DFT results

sudburyite (PdSb); DFT-r2SCAN; interband imaginary permittivity ε″ at 3 eV: 8.0; interband imaginary permittivity ε″ at 5 eV: 6.3
monoclinic Y4CNS2 in P2/m, No. 10; DFT-r2SCAN; interband imaginary permittivity ε″ at 0.5 eV: 1.2; interband imaginary permittivity ε″ at 0.75 eV: 0.32; interband imaginary permittivity ε″ at 1 eV: 0.15; interband imaginary permittivity ε″ at 1.25 eV: 0.14; interband imaginary permittivity ε″ at 1.5 eV: 0.35; interband imaginary permittivity ε″ at 2 eV: 2.7
tetragonal CrRh5Cu2 in I4/mmm, No. 139; DFT-r2SCAN; interband imaginary permittivity ε″ at 0.5 eV: 122; interband imaginary permittivity ε″ at 0.75 eV: 112; interband imaginary permittivity ε″ at 1 eV: 74; interband imaginary permittivity ε″ at 1.25 eV: 55; interband imaginary permittivity ε″ at 1.5 eV: 51; interband imaginary permittivity ε″ at 2 eV: 31
tetragonal SrNi2SnSb in P4/nmm, No. 129; DFT-r2SCAN; interband imaginary permittivity ε″ at 3 eV: 6.8; interband imaginary permittivity ε″ at 5 eV: 6.5
monoclinic ZrSiP2 in Pm, No. 6; DFT-r2SCAN; interband imaginary permittivity ε″ at 0.5 eV: 18; interband imaginary permittivity ε″ at 0.75 eV: 16; interband imaginary permittivity ε″ at 1 eV: 15; interband imaginary permittivity ε″ at 1.25 eV: 16; interband imaginary permittivity ε″ at 1.5 eV: 20; interband imaginary permittivity ε″ at 2 eV: 12
BaMg4Zn2 in Cmmm; DFT-r2SCAN; interband imaginary permittivity ε″ at 0.5 eV: 71; interband imaginary permittivity ε″ at 0.75 eV: 44; interband imaginary permittivity ε″ at 1 eV: 39; interband imaginary permittivity ε″ at 1.25 eV: 24; interband imaginary permittivity ε″ at 1.5 eV: 21; interband imaginary permittivity ε″ at 2 eV: 11
Rh3Bi2As in Cmc21; DFT-r2SCAN; interband imaginary permittivity ε″ at 0.5 eV: 52; interband imaginary permittivity ε″ at 0.75 eV: 47; interband imaginary permittivity ε″ at 1 eV: 38; interband imaginary permittivity ε″ at 1.25 eV: 35; interband imaginary permittivity ε″ at 1.5 eV: 33; interband imaginary permittivity ε″ at 2 eV: 22
tetragonal TaPd5Al4 in P4/mmm, No. 123; DFT-r2SCAN; interband imaginary permittivity ε″ at 0.5 eV: 53; interband imaginary permittivity ε″ at 0.75 eV: 34; interband imaginary permittivity ε″ at 1 eV: 19; interband imaginary permittivity ε″ at 1.25 eV: 10; interband imaginary permittivity ε″ at 1.5 eV: 6.4; interband imaginary permittivity ε″ at 2 eV: 7.1
Ni2RuZnC in P4/mmm; DFT-r2SCAN; interband imaginary permittivity ε″ at 3 eV: 8.0; interband imaginary permittivity ε″ at 5 eV: 9.3
Zr6NiAs2 in P-62m; DFT-r2SCAN; interband imaginary permittivity ε″ at 3 eV: 14; interband imaginary permittivity ε″ at 5 eV: 11
orthorhombic Nb4As3 in Cmcm, No. 63; DFT-r2SCAN; interband imaginary permittivity ε″ at 3 eV: 15; interband imaginary permittivity ε″ at 5 eV: 12
orthorhombic Nb2C in Pnnm, No. 58; DFT-r2SCAN; interband imaginary permittivity ε″ at 0.5 eV: 46; interband imaginary permittivity ε″ at 0.75 eV: 41; interband imaginary permittivity ε″ at 1 eV: 35; interband imaginary permittivity ε″ at 1.25 eV: 30; interband imaginary permittivity ε″ at 1.5 eV: 27; interband imaginary permittivity ε″ at 2 eV: 20
Ti5W in P-62m; DFT-r2SCAN; interband imaginary permittivity ε″ at 0.5 eV: 76; interband imaginary permittivity ε″ at 0.75 eV: 37; interband imaginary permittivity ε″ at 1 eV: 40; interband imaginary permittivity ε″ at 1.25 eV: 43; interband imaginary permittivity ε″ at 1.5 eV: 38; interband imaginary permittivity ε″ at 2 eV: 27
Mo4ZnGaC2 in P-6m2; DFT-r2SCAN; interband imaginary permittivity ε″ at 3 eV: 18; interband imaginary permittivity ε″ at 5 eV: 7.7
monoclinic Ba3Au3Zn8 in C2/m, No. 12; DFT-r2SCAN; interband imaginary permittivity ε″ at 0.5 eV: 102; interband imaginary permittivity ε″ at 0.75 eV: 64; interband imaginary permittivity ε″ at 1 eV: 39; interband imaginary permittivity ε″ at 1.25 eV: 29; interband imaginary permittivity ε″ at 1.5 eV: 23; interband imaginary permittivity ε″ at 2 eV: 14
rhombohedral Hf2MoAl3 in R-3m, No. 166; DFT-r2SCAN; interband imaginary permittivity ε″ at 3 eV: 17; interband imaginary permittivity ε″ at 5 eV: 7.1